First-principles data

1. NpBC (space group Cmcm): r2SCAN meta-GGA density 11.46 g/cm³, energy above competing phases -28 meV/atom, cohesive energy 6.53 eV/atom, states at Fermi level 0.26 per eV per atom
2. Pt5Pb2O12 (space group R-3): r2SCAN+rVV10 density 9.18 g/cm³, cohesive energy 4.48 eV/atom
3. GaZnRh4Nb2 (space group P4/mmm): r2SCAN meta-GGA density 10.29 g/cm³, energy above competing phases 82 meV/atom, cohesive energy 5.43 eV/atom, states at Fermi level 0.80 per eV per atom
4. Sr2SiP4 (space group I-42d): r2SCAN meta-GGA density 3.24 g/cm³, energy above competing phases 2 meV/atom, cohesive energy 4.02 eV/atom